Calculated properties

[r²SCAN] LaNbPt2Sn2 in No. 31: quadrupole coupling size (Nb) = 18.9 MHz, highest NQR line (Nb) = 3.14 MHz
[r²SCAN+rVV10] CaLaNiSi in No. 160: quadrupole coupling size (La) = 31.9 MHz, highest NQR line (La) = 6.84 MHz, field gradient Vzz (Ni) = 4.85 ×10²¹ V/m², field gradient's asymmetry (Ni) = 0.00, quadrupole coupling size (Ni) = 19.0 MHz, highest NQR line (Ni) = 9.50 MHz